Ga2GeTe (space group I-42d), (001) surface, ending in half a plane of Ga over GeTe, from the bulk band edges | r2SCAN+rVV10 | IP: 4.6 eV
Zn2V2O7 (space group P-1), (01-1) surface, ending in O over 2 O, from the bulk band edges | r²SCAN | IP: 7.4 eV
NaHoGeO$_4$ (space group Pnma), (101)-oriented surface, outermost layer a half layer of Na, subsurface 3 O, from the bulk band edges | r²SCAN (remark: 4f levels left out) | IP: 5.5 eV
Au2O3 (space group Fdd2), (010) surface, ending in O over Au, from the bulk band edges | r²SCAN | IP: 6.7 eV